[TPSSh] MgZn2SeTe2 (P3m1): calculated smallest direct gap = 1.368 eV
[DD-r2SCANH] PbGeBr4 (P2/m): calculated smallest direct gap = 3.697 eV